DFT results

Ga-Zn-O in the amorphous phase (Ga:Zn at. ratio 1:5), O atom (bonded to 1 Ga and 2 Zn; 3.40 Å from the defect) at interstitial H (charge -1; as a hydroxyl; nearest metals Zn at 2.2 Å, Zn at 2.3 Å, Zn at 2.3 Å, Zn at 2.4 Å and Zn at 2.5 Å) by HSE06 on r2SCAN geometries (remark: such values missed their lab check; a learned potential made the glass; it may ionize in a larger cell; metals trap two of the electrons, and in HSE06 such forms are almost never as stable as charge +1) → quadrupole coupling C_Q of ¹⁷O 4.33 MHz
amorphous indium gallium zinc oxide with an atomic ratio of In:Ga:Zn = 1:4:1, O atom (bonded to 2 Ga and 1 Zn at 1.81 to 1.95 Å), undefected host, quenched structure no. 8 by r²SCAN (remark: such values missed their lab check; a learned potential made the glass) → quadrupole coupling C_Q of ¹⁷O 3.88 MHz, field-gradient asymmetry η 0.89
In-Ga-O in the amorphous phase (In:Ga at. ratio 1:2), O atom (bonded to 3 Ga at 1.88 to 1.96 Å), undefected host, quenched structure no. 3 by HSE06 on r2SCAN geometries (remark: such values missed their lab check; a learned potential made the glass) → quadrupole coupling C_Q of ¹⁷O 6.56 MHz
Ga-Zn-O in the amorphous phase (Ga:Zn at. ratio 5:1), O atom (bonded to 2 Ga and 1 Zn; 2.41 Å from the defect) at an O vacancy (charge 0; the missing O was bonded to 2 Ga and 1 Zn; nearest metals Ga at 1.4 Å, Ga at 1.6 Å, Zn at 2.3 Å, Ga at 2.8 Å and Ga at 3.2 Å) by r²SCAN (remark: such values missed their lab check; a learned potential made the glass) → quadrupole coupling C_Q of ¹⁷O 5.87 MHz, field-gradient asymmetry η 0.54